Calculated properties

* Ag<sub>3</sub>Sn(021) (Pmmn)/B<sub>4</sub>C(010) (Cm) interface: r2SCAN+rVV10 with HSE06 band edges (remark: this method failed a lab check: a barrier's change between two metals on one substrate) n-type barrier height 2.07 eV, p-type barrier height 1.71 eV
* Ta<sub>2</sub>C(0001) (P-3m1)/YPtSb(110) (F-43m) interface: r2SCAN+rVV10 with HSE06 band edges (remark: this method failed a lab check: a barrier's change between two metals on one substrate) n-type barrier height 0.593 eV, p-type barrier height 0.0490 eV
* Co(0001) (P6<sub>3</sub>/mmc)/SmSI(0001) (R-3m) interface: r2SCAN+rVV10 with HSE06 band edges (remark: this method failed a lab check: a barrier's change between two metals on one substrate; 4f levels left out) n-type barrier height 0.413 eV, p-type barrier height 2.76 eV
* PtSe<sub>2</sub>(0001) (P-3m1)/Ba<sub>2</sub>ZnO<sub>3</sub>(001) (C2/c) interface: r2SCAN+rVV10 with HSE06 band edges (remark: this method failed a lab check: a barrier's change between two metals on one substrate) n-type barrier height 2.87 eV, p-type barrier height 1.60 eV
* monolayer SnSe on Pd(111): r2SCAN+rVV10 with HSE06 band edges (remark: this method failed a lab check: a barrier's change between two contacts, against spectra) n-type barrier height 0.697 eV, p-type barrier height 0.848 eV
* Mo<sub>3</sub>Ge(100) (Pm-3n)/ScBO<sub>3</sub>(10-14) (R-3c) interface: r2SCAN+rVV10 with HSE06 band edges (remark: this method failed a lab check: a barrier's change between two metals on one substrate) n-type barrier height 1.81 eV, p-type barrier height 4.51 eV
* ZrN(100) (Fm-3m)/LiI(100) (Fm-3m) interface: r2SCAN+rVV10 with HSE06 band edges (remark: this method failed a lab check: a barrier's change between two metals on one substrate) n-type barrier height 1.08 eV, p-type barrier height 3.89 eV
* Ag(111) (Fm-3m)/Sm<sub>2</sub>O<sub>2</sub>S(01-11) (P-3m1) interface, lattice match 2: r2SCAN+rVV10 with HSE06 band edges (remark: this method failed a lab check: a barrier's change between two metals on one substrate; 4f levels left out) n-type barrier height 1.51 eV, p-type barrier height 2.43 eV
* TaAs(101) (I4<sub>1</sub>md)/LaYO<sub>3</sub>(001) (Pnma) interface: r2SCAN+rVV10 with HSE06 band edges (remark: this method failed a lab check: a barrier's change between two metals on one substrate) n-type barrier height 2.57 eV, p-type barrier height 3.78 eV
* ZrC(100) (Fm-3m)/ZrO<sub>2</sub>(100) (Pca2<sub>1</sub>) interface: r2SCAN+rVV10 with HSE06 band edges (remark: this method failed a lab check: a barrier's change between two metals on one substrate) n-type barrier height 2.04 eV, p-type barrier height 3.46 eV
* P-6m2 TaN(10-10) on Fm-3m ZrO2(110), fit 2: r2SCAN+rVV10 with HSE06 band edges (remark: this method failed a lab check: a barrier's change between two metals on one substrate) n-type barrier height 1.54 eV, p-type barrier height 3.45 eV
* Sn on top of Ge(111): r2SCAN with HSE06 band edges n-type barrier height 0.726 eV, p-type barrier height -0.0735 eV
* Nb<sub>3</sub>Si<sub>2</sub>(100) (P4/mbm)/KTbS<sub>2</sub>(0001) (R-3m) interface: r2SCAN+rVV10 with HSE06 band edges (remark: this method failed a lab check: a barrier's change between two metals on one substrate; 4f levels left out) n-type barrier height 0.505 eV, p-type barrier height 2.64 eV
* Fm-3m Ni(110) on P3121 GeO2(10-11): r2SCAN+rVV10 with HSE06 band edges (remark: this method failed a lab check: a barrier's change between two metals on one substrate) n-type barrier height 1.04 eV, p-type barrier height 4.39 eV
* Ag on top of Ga<sub>2</sub>AsP(001): r2SCAN with HSE06 band edges (remark: this method failed a lab check: a barrier's change between two contacts on one III–V crystal; this method failed a lab check: a barrier's change between two nitrides or other such compounds on Si or Ge) n-type barrier height 1.18 eV, p-type barrier height 0.624 eV
* SrSn<sub>2</sub>As<sub>2</sub>(0001) (R-3m)/YScO<sub>3</sub>(110) (Pnma) interface: r2SCAN+rVV10 with HSE06 band edges (remark: this method failed a lab check: a barrier's change between two metals on one substrate) n-type barrier height 2.78 eV, p-type barrier height 3.53 eV
* Mo<sub>3</sub>Si on top of CdZnTe<sub>2</sub>(001): r2SCAN with HSE06 band edges (remark: this method failed a lab check: a barrier's change between two contacts on one III–V crystal; this method failed a lab check: a barrier's change between two nitrides or other such compounds on Si or Ge) n-type barrier height 0.934 eV, p-type barrier height 0.542 eV
* P63/mmc Ti(10-11) on Imma MgB7(001): r2SCAN+rVV10 with HSE06 band edges (remark: this method failed a lab check: a barrier's change between two metals on one substrate) n-type barrier height 0.632 eV, p-type barrier height 1.52 eV
* P6/mmm LaCu2(10-10) on P-421m AgYTe2(100), fit 4: r2SCAN+rVV10 with HSE06 band edges (remark: this method failed a lab check: a barrier's change between two metals on one substrate) n-type barrier height 0.816 eV, p-type barrier height 0.621 eV
* YAs on top of In<sub>2</sub>AsP(001): r2SCAN with HSE06 band edges (remark: this method failed a lab check: a barrier's change between two contacts on one III–V crystal; this method failed a lab check: a barrier's change between two nitrides or other such compounds on Si or Ge) n-type barrier height 0.272 eV, p-type barrier height 0.479 eV
* TmIn<sub>3</sub>(100) (Pm-3m)/C(111) (Fd-3m) interface, lattice match 3: r2SCAN+rVV10 with HSE06 band edges (remark: this method failed a lab check: a barrier's change between two metals on one substrate; 4f levels left out) n-type barrier height 4.23 eV, p-type barrier height 1.08 eV
* YSi on top of AlP(001): r2SCAN with HSE06 band edges (remark: this method failed a lab check: a barrier's change between two contacts on one III–V crystal; this method failed a lab check: a barrier's change between two nitrides or other such compounds on Si or Ge) n-type barrier height 0.287 eV, p-type barrier height 1.97 eV
* WN(10-10) (P-6m2)/Sc<sub>2</sub>Te<sub>3</sub>(001) (Fddd) interface: r2SCAN+rVV10 with HSE06 band edges (remark: this method failed a lab check: a barrier's change between two metals on one substrate) n-type barrier height 0.777 eV, p-type barrier height -0.448 eV
* ZrRu(110) (Pm-3m)/KErS<sub>2</sub>(10-14) (R-3m) interface, lattice match 2: r2SCAN+rVV10 with HSE06 band edges (remark: this method failed a lab check: a barrier's change between two metals on one substrate; 4f levels left out) n-type barrier height 0.166 eV, p-type barrier height 3.03 eV